RhCo (space group P-3m1), (10-10) surface, 4.5 Å film
functional: r2SCAN
remark: doubtful: this method may have relaxed the cell to another structure than the given one
E_vac − EF: 4.8 eV

tetragonal CaNbRh2 (space group P4/mmm, tetragonal), (110) slab, 4.4 Å thick layer
functional: HSE06
E_vac − EF: 3.5 eV

trigonal Ru4Rh (space group P-3m1, trigonal), (0001) slab, 21.3 Å thick layer
functional: HSE06
E_vac − EF: 5.0 eV

tetragonal CeTiGe (space group I4/mmm, tetragonal), (100) slab, 4.0 Å thick layer
functional: PBEsol+SOC
E_vac − EF: 3.1 eV

tetragonal Fe5Co3Pd2 (space group P4/mmm, tetragonal), (101) slab, 10.8 Å thick layer
functional: PBEsol
E_vac − EF: 4.3 eV

monoclinic SrN (space group C2/m, monoclinic), (010) slab, 9.3 Å thick layer
functional: HSE06
E_vac − EF: 1.9 eV

tetragonal Zr2NbIn (space group P4/mmm, tetragonal), (110) slab, 5.0 Å thick layer
functional: HSE12s+SOC
E_vac − EF: 4.2 eV

rhombohedral RbPdF6 (space group R-3m, rhombohedral), (11-20) slab, 11.6 Å thick layer
functional: r2SCAN+rVV10
E_vac − EF: 9.1 eV

orthorhombic TaPd2 (space group Immm, orthorhombic), (010) slab, 9.6 Å thick layer
functional: r2SCAN+SOC
E_vac − EF: 4.5 eV

tetragonal IrPt4Pd3 (space group I4/mmm, tetragonal), (100) slab, 5.8 Å thick layer
functional: PBEsol
E_vac − EF: 5.5 eV

tetragonal Nb2MoGa2 (space group P4/mbm, tetragonal), (100) slab, 6.7 Å thick layer
functional: r2SCAN
E_vac − EF: 4.3 eV

hexagonal ordered Hf0.5Zr0.5As0.5P0.5 (space group P-6m2, hexagonal), (11-20) slab, 3.7 Å thick layer
functional: r2SCAN
E_vac − EF: 4.6 eV

hexagonal CaCu2Al (space group P63/mmc, hexagonal), (10-10) slab, 7.3 Å thick layer
functional: PBEsol
E_vac − EF: 3.2 eV

monoclinic Sr2ZnGeN (space group P21/m, monoclinic), (010) slab, 7.5 Å thick layer
functional: optB88-vdW
E_vac − EF: 3.1 eV

hexagonal Hf6GaP2 (space group P-62m, hexagonal), (10-10) slab, 12.3 Å thick layer
functional: HISS
E_vac − EF: 3.7 eV

W7Ag (space group Cmmm), (010) surface, 6.6 Å film
functional: r2SCAN
E_vac − EF: 4.8 eV

LaIrZn, film with its surfaces parallel to the (11-20) planes, ≈11 Å thick, Ir → Co substitution at the outermost Ir sites
functional: HSE03
remark: doubtful: this k-mesh is coarse for a metal
E_vac − EF: 3.1 eV

Ru4NiAl5 (space group P4/mmm), (110) surface, 8.4 Å film
functional: r2SCAN
E_vac − EF: 4.8 eV

monoclinic Mg2IrZn2 (space group C2/c, monoclinic), (001) slab, 9.9 Å thick layer
functional: PBEsol
E_vac − EF: 4.0 eV

tetragonal Ti4RhAg (space group P4/mmm, tetragonal), (110) slab, 6.4 Å thick layer
functional: PBEsol
E_vac − EF: 4.1 eV

orthorhombic Ba6Mg5Ag (space group Cmmm, orthorhombic), (010) slab, 9.0 Å thick layer
functional: r2SCAN+SOC
E_vac − EF: 2.6 eV

tetragonal ordered Sr1.5Ca0.5Zn (space group P4mm, tetragonal), (110) slab, 8.1 Å thick layer
functional: SOGGA
E_vac − EF: 2.7 eV

AuBi, (001) film, about 12 Å thick, with Pd for the outermost Au
functional: PBEsol
E_vac − EF: 4.4 eV

HfSe3, neutral Hf monovacancy (V(Hf)) in a sheet, supercell of 32 atoms
functional: r2SCAN
remark: doubtful
E_vac − EF: 5.6 eV